According to B3LYP, Cs2AgAuCl6 [I4/mmm, #139] (uniaxial strain ε = +1.6% along [001]) has a calculated energy band gap of 1.54 eV.

According to hybrid DFT (HSE06), FeRuN4 [P21212, #18] has a calculated energy band gap of 0.00 eV.

According to hybrid DFT (HSE06), Ta2Pd2GeSi [Pmc21, #26] has a DOS within ~0.4 eV of EF of 0.405 states/eV per atom.

According to DFT (r2SCAN), CrFe4Rh [F-43m, #216] (biaxially strained by +1.5% in the (001) plane) (remark: doubtful) has a volume of 13.2 Å³/atom.